Calculated properties

initial complex of InF3 with BCl3 on the gas-phase ligand-exchange pathway to InClF2 + BCl2F, total electron spin 0 / ωB97X-D3(BJ) / B-F distance (bond that the reaction forms): 3.85 Å / B-F Mayer bond order (bond that the reaction forms): 0.00